First-principles data

With r2SCAN+rVV10, we obtain for the reaction O-H* + MoO2Cl2 → O-MoOCl2(OH)* on hydroxylated monoclinic ZrO2 (-111) surface with a bridging OH density of 4.5 nm⁻² (1.33 nm² periodic slab model) a Bader charge of the reacting H atom at the transition state of 0.63 e and a Bader charge of the reacting Mo atom at the transition state of 2.63 e. With r2SCAN+rVV10, we obtain for the reaction Si-H* + SiMe3(NMe2) → Si-SiMe3* + HNMe2 (SiMe3(NMe2) = (dimethylamino)trimethylsilane) on β-Si3N4(0001) with Si-H and NH surface densities of 6.0 and 6.0 nm⁻² (1.50 nm² periodic slab model) a Bader charge of the reacting H atom at the transition state of 0.45 e and a Bader charge of the reacting N atom at the transition state of -1.33 e. Calculations on the reaction [C4H9O3P]H* + HfI4 → [C4H9O3P]HfI3* + HI at a full inhibitor layer of butylphosphonic acid (bound by BuPO3H2 + OH* → PC4H10O3* + H2O; 3.4 per nm²) on amorphous SiO2 surface with an OH density of 4.1 nm⁻² (1.45 nm² periodic slab model) with r2SCAN+rVV10 (remark: one patch of a glass that a learned potential made; the slab has a lower form) yield a Bader charge of the reacting H atom at the transition state of 0.31 e, a Bader charge of the reacting O atom at the transition state of -1.48 e, a Bader charge of the reacting Hf atom at the transition state of 2.32 e and a Bader charge of the reacting I atom at the transition state of -0.32 e. Calculations on the reaction O-H* + MoO2Cl2 → O-MoO2Cl* + HCl at a full inhibitor layer of 1-octanethiol (bound by OctSH + OH* → C8H17S* + H2O; 4.5 per nm²), less one molecule per cell, on amorphous Al2O3 surface with an OH density of 7.2 nm⁻² (1.11 nm² periodic slab model) with r2SCAN+rVV10 (remark: one patch of a glass that a learned potential made; the slab has a lower form) yield a Bader charge of the reacting H atom at the transition state of 0.62 e, a Bader charge of the reacting Mo atom at the transition state of 2.65 e and a Bader charge of the reacting Cl atom at the transition state of -0.71 e.